Computed values

Q: What does GGA-PBE give for Rh2P [Fm-3m]?
A: The ρ is 9.23 g/cm3, the formation energy with respect to competing phases is -190 meV atom⁻¹, the cohesive energy is 5.75 eV per atom and the density of states at the Fermi level is 0.33 per eV per atom.
Measurements on it find a density of 9.13 g/cm³ (cubic).

Q: What does HSE give for TiGeO4 [P21/c]?
A: The calculated energy gap is 3.23 eV.

Q: What does r2SCAN+rVV10 give for the tantalum nitride TaN [P-62m]?
A: The ρ is 14.34 g/cm3, the formation energy with respect to competing phases is -112 meV atom⁻¹, the cohesive energy is 8.00 eV per atom and the density of states at the Fermi level is 0.08 per eV per atom.
In the lab, it shows a density of 14.36 g/cm³ (hexagonal, theoretical density) and a cohesive energy of 7.8 eV per atom (hexagonal, atomization enthalpy at 298 K, thermochemical cycle).

Q: What does r²SCAN give for the platinum aluminum phosphide Pt5AlP [P4/mmm]?
A: The magnetic moment per atom is 0.00 μB/atom.

Q: What does r²SCAN give for the Hf-Cu-In compound HfCu4In [R-3m]?
A: The ΔEf is -0.14 eV per atom.

Task: estimate the r²SCAN result for the osmium boride Os2B3 [P63/mmc].
Answer: magnetic moment per atom 0.00 μB/atom

Task: estimate the r²SCAN result for LiTh2CCl2 [P-3m1].
Answer: ρ 7.51 g/cm3, formation energy with respect to competing phases 24 meV atom⁻¹, cohesive energy 5.37 eV per atom and density of states at the Fermi level 0.32 per eV per atom

Task: estimate the r²SCAN result for a (111)-oriented surface of Pd-Hg compound PdHg2 [P4/mmm].
Answer: work function φ 4.28 eV

Q: What does r²SCAN give for the lithium zinc gallium oxide LiZn2GaO4 [Pc]?
A: The average volume per atom is 11.2 Å³ per atom.

Q: What does r2SCAN+rVV10 give for Zn3PI3 [Pm]?
A: The magnetic moment per atom is 0.00 μB/atom.

Task: estimate the r²SCAN result for the lanthanum aluminum germanide LaAlGe [I41md].
Answer: ρ 5.61 g/cm3, formation energy with respect to competing phases -66 meV atom⁻¹, cohesive energy 4.61 eV per atom and density of states at the Fermi level 0.11 per eV per atom

Task: estimate the PBEsol result for C: diamond with 1 B and 1 S added, and 4 C removed, structure c4b95b.
Answer: energy relative to the initial configuration -0.35 eV